Mo<sub>2</sub>NbPt [Ama2, orthorhombic], (110)-oriented surface, 8.2 Å thick
functional: DFT (PBEsol)
surface formation energy: 2.82 J/m2

O<sub>4</sub>PtSn [Cmmm, orthorhombic], (100)-oriented surface, 6.5 Å thick
functional: rSCAN
remark: doubtful: it includes the strain energy of another functional's geometry
surface formation energy: 1.46 J/m2

Co<sub>4</sub>Hf<sub>5</sub>Pd [P4/mmm, tetragonal], (101)-oriented surface, 9.2 Å thick
functional: PBEsol+SOC
remark: doubtful: it includes the strain energy of another functional's geometry
surface formation energy: 2.44 J/m2

Ge<sub>2</sub>Ti<sub>2</sub>V [P4/mbm, tetragonal], (100)-oriented surface, 6.5 Å thick
functional: DFT (PBEsol)
surface formation energy: 2.52 J/m2

Br<sub>6</sub>Cs<sub>2</sub>Tc [Fm-3m, cubic], (110)-oriented surface, 14.8 Å thick
functional: r2SCAN meta-GGA
surface formation energy: 0.13 J/m2

CoVO4 [C2/m], (100) surface, 5.5 Å film
functional: r2SCAN meta-GGA
surface formation energy: 0.79 J/m2

AuIn<sub>3</sub>Zr<sub>4</sub> [P4/mmm, tetragonal], (110)-oriented surface, 4.4 Å thick
functional: r2SCAN meta-GGA
surface formation energy: 1.41 J/m2

As<sub>2</sub>Ga<sub>3</sub>InP<sub>2</sub> [Cm, monoclinic], (010)-oriented surface, 10.0 Å thick
functional: BLYP+D3
remark: doubtful: it includes the strain energy of another functional's geometry
surface formation energy: 0.84 J/m2